First-principles data

| crystal | symmetry | functional | result |
|---|---|---|---|
| monoclinic CaNiAu$_5$As$_3$ | Pm | r²SCAN | theoretical density 11.50 g/cc; formation energy ΔE$_{cp}$ relative to the most competing phases 124 meV/atom; total density of states (TDOS) at E$_F$ 0.33 per eV per atom |
| triclinic MnO(OH)·H$_2$O | P1 | r²SCAN+U | theoretical density 3.21 g/cc; formation energy ΔE$_{cp}$ relative to the most competing phases 124 meV/atom |